Calculated properties

Ni2BaSi (R-3m) was studied in HSE06, where its theoretical E_g equals 0.00 eV.
Within HSE06, Hg2Cd2STe3 (010) (Cm) (d_slab = 9.0 Å) is found to have a theoretical E_g of 1.70 eV.
Al3Ag4 (11-20) (R3m) (d_slab = 7.3 Å) was studied in HSE06, where its theoretical E_g equals 0.00 eV.
The (010) surface of Sr2YSbO6 (P21/c) (5.9 Å film) was studied in SG4, where its theoretical E_g equals 2.43 eV.